| Formula | Symmetry | Case | Theory | Remark | Result |
|---|---|---|---|---|---|
| orthorhombic HfAs2 | Pnma | - | r2SCAN+rVV10 | - | computed energy gap 0.00 eV |
| tetragonal SmTc2Si2 | I4/mmm | - | DFT-r2SCAN | - | enthalpy of formation -0.66 eV per atom |
| orthorhombic CuMoO4 | Pnma | - | r2SCAN+U+rVV10 | - | D_calc 4.77 g/cm³; formation energy with respect to competing phases 33 meV/atom |
| trigonal InNbTe3 | P3 | - | r2SCAN+rVV10 | the magnetic order is undecided | magnetization M 0.15 μB per atom |
| monoclinic Cu2Al2O5 | C2/c | - | DFT-r2SCAN | - | magnetization M 0.00 μB per atom |
| trigonal Ni3Fe8TeO18 | P3 | - | r2SCAN+U | - | incompressibility 202 GPa |
| hexagonal BaYCuO3 | P6_3/mmc | - | DFT-r2SCAN | - | enthalpy of formation -2.46 eV per atom |
| full-Heusler Co2VSi | - | - | DFT-r2SCAN | - | V/N 11.1 A^3/atom |
| orthorhombic Cu3As2 | Cmcm | - | r2SCAN+rVV10 | - | V/N 15.3 A^3/atom |
| triclinic Li4Ni3Mn3Nb2O16 | P1 | double counting: following, bands: r2scan, kelvin: 600 | r2SCAN+DMFT at 600 K, paramagnetic | - | DMFT band gap in the paramagnetic phase 2.7 eV; max. long-lived local moment m_z (DMFT, PM phase) 2.94 Bohr magnetons; maximum root-mean-square z component of the instantaneous local moment in DMFT 3.11 Bohr magnetons |
| orthorhombic PdHg2Sn (101) | Cmce | - | r2SCAN+rVV10 | - | work function 4.31 eV |
| tetragonal Ba4Mn2As2Te3 | I4/mmm | - | r2SCAN+rVV10 | - | largest local moment 3.94 Bohr magnetons; volume magnetization μ_0M 0.00 T; energy by which FM order is favored over the best competing order -444 meV per magnetic atom |
| monoclinic CoFe3V2O10 | C2 | - | r2SCAN+U | - | V/N 12.2 A^3/atom |
| AlTaWO7 | P21/c | - | r2SCAN+rVV10 | - | formation energy with respect to competing phases 80 meV/atom; cohesive energy per atom 6.85 eV per atom |
| tetragonal Fe2CoPt (104) | P4/mmm | - | DFT-r2SCAN | - | work function 4.81 eV |
| rhombohedral LiO2 (10-17) | R-3m | - | DFT-r2SCAN | - | work function 5.24 eV |
| orthorhombic La3GaO6 | Cmc2_1 | without spin polarization | DFT-r2SCAN | - | V/N 15.8 A^3/atom |
| Ti3Mn5Al | C2/m | double counting: fixed, bands: r2scan, kelvin: 600 | r2SCAN+DMFT at 600 K with a fixed double counting, paramagnetic | - | band gap of the paramagnetic state from DMFT 0.0 eV; max. long-lived local moment m_z (DMFT, PM phase) 0.56 Bohr magnetons; maximum root-mean-square z component of the instantaneous local moment in DMFT 2.13 Bohr magnetons |
| orthorhombic Fe2AlCrO6 | Pna2_1 | - | r2SCAN+U | - | D_calc 4.67 g/cm³; formation energy with respect to competing phases 17 meV/atom |
| LaWO5 | Cmmm | - | r2SCAN+rVV10 | - | magnetization M 0.00 μB per atom |
| monoclinic B3As | C2 | - | a learned potential, on a structure that the potential relaxed and DFT didn't | - | volume of the MLFF-optimized structure without DFT optimization 10.61 A^3/atom; MLIP formation energy (MLIP-relaxed structure, no DFT relaxation) 0.001 eV per atom; ML-potential decomposition energy (negative if stable, structure relaxed by the potential and not by DFT) 192 meV/atom |
| monoclinic AuAl3S5 | P2_1/m | without spin polarization | r2SCAN+rVV10 | - | V/N 19.0 A^3/atom |
| ScAlZrSe5 | Pm | - | r2SCAN+rVV10 | - | magnetization M 0.00 μB per atom |
| Zr7C2 | P63/mmc | - | DFT-r2SCAN | - | enthalpy of formation -0.45 eV per atom |
| hexagonal Cu2CoScO5 | P6_3mc | - | r2SCAN+U | - | D_calc 5.15 g/cm³; formation energy with respect to competing phases 163 meV/atom; electronic DOS g(E_F) 0.24 per eV per atom |
| orthorhombic Zn2GaMoN4 (101) | Pmn2_1 | - | DFT-r2SCAN | may be polar | surface energy per unit area 1.01 J/m2 |
| triclinic Hf3MoN6 | P1 | - | DFT-r2SCAN | - | magnetization M 0.00 μB per atom |
| spinel Dy2MgS4 | - | - | DFT-PBEsol | - | incompressibility 67 GPa |
| trigonal Hf3B | P-3m1 | - | DFT-r2SCAN | - | magnetization M 0.00 μB per atom |
| tetragonal Sr3RuO5 | P4/mbm | - | DFT-r2SCAN | the magnetic order is undecided | magnetization M 0.22 μB per atom |
| tetragonal Pb2TcO4 | P4_2/mbc | - | DFT-r2SCAN | - | D_calc 8.16 g/cm³; formation energy with respect to competing phases -4 meV/atom; cohesive energy per atom 4.77 eV per atom |
| Rb3S2F | P63/m | - | DFT-HSE06 | - | computed direct gap E_g^dir 3.18 eV; computed SOC-corrected band gap 2.82 eV |